First-principles data

Compound, Symmetry, Functional, Remark, Lowest optical-branch frequency at the BZ center (negative for an imaginary mode) [1/cm]
In4NPAs2, P-4m2, MACE-MPA-0 (machine-learned potential), -, 43.77
Sc2Rh4ZnIn, R-3m, PBEsol, -, 106.5
Mg3CdPbSeTe4, Cm, MACE-MPA-0 (machine-learned potential), -, 23.44
Cr4Co2CAs, P-3m1, PBEsol, -, 67.35
TiPt2Al, P4/mmm, r2SCAN, -, 81.36
PtCu5Co4, P3m1, EAM (force field), -, 27.58
Sc5Bi4Se, Immm, SevenNet-l3i5 (machine-learned potential), -, -59.37
ZnGa4As4S, R3m, PET-OMAD-S (machine-learned potential), -, 40.78
SrLaRu2Pb2, P4mm, HSE06, -, 65.09
C20H28Cl2O4, P21/c, rVV10, -, 23.88
WCu8, I4/mmm, EAM (force field), doubtful: it relaxed to a cell whose proportions differ from the given one's by over 8%, -31.33
Fe4Co8Ga3Si, Pm-3m, PET-OMat-S (machine-learned potential), -, 124.5